{"compound": "wurtzite AlN", "space_group": "P6₃mc", "system": "Ti replacing Al neighboring Li replacing Al (Ti(Al)–Li(Al)), charge -1, atom: Li with 4 N at 1.99 to 2.12 Å, part of the defect", "method": "DFT-r2SCAN", "QTAIM atomic charge of Li in the ground state [e]": 0.83}
{"compound": "single Li adatom on free-standing pristine monolayer 1H-WSe₂ under 2% biaxial tensile strain", "system": "adsorbed state, relaxed", "method": "r2SCAN+rVV10", "electrons lost by Li according to Bader charge analysis [e]": 0.90, "r_min(Li–Se) [Å]": 2.49, "r_min(Li–W) [Å]": 3.10}
{"compound": "Li at an Ta site in a-Ta₄N", "system": "averaged over the different sites", "method": "DFT-r2SCAN", "remark": "a learned potential made the glass", "electrons lost by Li according to Bader charge analysis [e]": 0.83, "volume of the Bader basin of Li [Å³]": 3.0, "local magnetic moment of Li [μB]": 0, "shortest interatomic distance from Li [Å]": 2.04}